[LDA] Ti2SnN (titanium tin nitride) in R3m, (11-20) facet, 6.1 Å film: electron work function = 3.84 eV
[r²SCAN+D3(BJ)-ATM] AgCd2AlS4 in I-42m, (100) surface, 14.3 Å film: surface energy γ = 0.82 J/m2
[r²SCAN+rVV10+SOC] ordered Sn0.5Ge0.25Si0.25 (110) surface in I-42d, 4.3 Å film, hydrogen-capped: electron affinity = 3.06 eV
[r2SCAN] intermetallic LaNi2In in P6_3/mmc, Ba_La, 1 in 8: density of states N(E) averaged over approximately E_F ± 0.4 eV = 0.697 states/eV per atom